Compound & Symmetry & System & Method & Remark & Result \\
\hline
Zn6SeTe5 & P-4m2 & - & WC & - & CBM effective mass 0.08 m0 \\
orthorhombic Tl$_3$VSe$_2$S$_2$ & Fmm2 & - & DFT (PBEsol) & doubtful & average high-frequency dielectric constant 9.472; directionally averaged long-wavelength refractive index 3.078 \\
triclinic Ti$_5$Cr & P-1 & - & r2SCAN meta-GGA & - & ρ$_{calc}$ 4.993 g cm⁻³; average distance from each atom to its closest neighbor 2.536 Å; cell parameter a 2.867 Å; unit-cell parameter b 5.356 Å; unit-cell parameter c 6.770 Å; ⟨d⟩ from the Cr site to its 8 NNs 2.646 Å \\
rhombohedral B$_5$P$_3$AsSb & R3m & - & r2SCAN meta-GGA & - & direction-averaged hole mass m$_h$ (harmonic mean) 0.318 m0 \\
monoclinic Ta$_{10}$CoIr & C2/m & - & r2SCAN meta-GGA & - & enthalpy of formation -0.15 eV per atom \\
rhombohedral LiSc$_2$NbO$_6$ & R3 & biaxially strained by +4.5% in the (0001) plane, cell otherwise fixed & DFT-LDA & - & total energy per atom referenced to zero strain 47.05 meV atom⁻¹; average of the two in-plane principal stresses (tension taken as positive) 13.90 GPa \\
rhombohedral MgCdZnSe$_3$ & R3m & - & DFT (PBEsol) & without LO-TO splitting & top zone-centre optical mode 293 cm^-1 \\
hexagonal IrB$_2$ & P6$_3$/mmc & - & r2SCAN meta-GGA & - & ρλ product along [001] 5.503 10⁻¹⁶ Ω m² \\